Simulation summary

Boltzmann equation in r2SCAN+rVV10 gives Al2SnTe (space group I-42d, #122) a proportion of κ_L due to wave-like phonon tunnelling at 300 K (Boltzmann equation, r2SCAN) of 0.84 %, a max-to-min anisotropy ratio of the phonon thermal conductivity at 300 K from r²SCAN BTE calculations of 1.16, a minimum principal component of κ_ph(300 K) from the BTE at the r²SCAN level of 16.67 W/mK, a mean fractional phonon linewidth at T = 300 K from r²SCAN Boltzmann transport calculations of 0.69 % and a mean phonon thermal conductivity κ_ph at 300 K calculated using r2SCAN with van der Waals corrections of 18.4 W/mK.